We ran r2SCAN+rVV10 on Th6Pb2C (space group I4/mmm) and found that its formation energy per atom is -0.24 eV per atom. We ran r2SCAN+U on Ag3Cr2F12 (space group C2/m) and found that its formation energy per atom is -2.10 eV per atom. We ran DFT-r2SCAN on Rh4Bi3Sb (space group Pm, No. 6) and found that its formation energy per atom is -0.26 eV per atom. We ran DFT-r2SCAN on NaAgTiF6 (space group P-31c, No. 163) and found that its formation energy per atom is -3.00 eV per atom. We ran DFT-r2SCAN on BiAu3F6 (space group Im-3m) and found that its formation energy per atom is -1.22 eV per atom. We ran DFT-r2SCAN on V2B3 (space group Cmcm, No. 63) (without spin polarization) and found that its formation energy per atom is -0.85 eV per atom. In the lab, V2B3 (Cmcm) shows a formation enthalpy of -82.5 kcal/mol, or -0.716 eV/atom (298 K). When Ta2Ru6B (space group Fm-3m, No. 225) is calculated with DFT-r2SCAN, the formation energy per atom is -0.37 eV per atom. We ran DFT-PBEsol on La2InGe2 (space group P4/mbm, No. 127) and found that its formation energy per atom is -0.80 eV per atom. When ErNiGa (space group Pnma) is calculated with DFT-PBE, the formation energy per atom is -0.66 eV per atom. We ran r2SCAN+rVV10 on RbAuSe2 (space group P4/mbm, No. 127) and found that its formation energy per atom is -0.69 eV per atom. When Ag2V2F15 (space group P-1) is calculated with r2SCAN+U, the formation energy per atom is -2.20 eV per atom. When RaThBr6 (space group C2/c, No. 15) is calculated with DFT-r2SCAN, the formation energy per atom is -2.16 eV per atom. When LiRuB (space group P4/nmm, No. 129) (without spin polarization) is calculated with DFT-r2SCAN, the formation energy per atom is -0.26 eV per atom. We ran r2SCANh on BeTiN2 (space group I-42d) and found that its formation energy per atom is -1.38 eV per atom. When Ce2Rh6B (space group Fm-3m, No. 225) (without spin polarization) is calculated with DFT-r2SCAN, the formation energy per atom is -0.81 eV per atom. We ran DFT-PBE on A15 V3Pd and found that its formation energy per atom is -0.14 eV per atom.